Within GGA-PBE, Bi2O3 (bismuth(III) oxide) (No. 114) is found to have a density of 8.25 g/cm³, an energy above competing phases of 16 meV/atom and a cohesive energy of 4.06 eV/atom. In the lab, Bi2O3 (P-421c) shows a density of 9.17 g/cm³ (β, metastable phase). In the lab, Bi2O3 (P21/c) shows a cohesive energy of 1735.6 kJ/mol (298 K, enthalpy of atomisation at 298.15 K). UTaN2 (No. 62) was studied in r²SCAN, where its theoretical band gap equals 0.0 eV.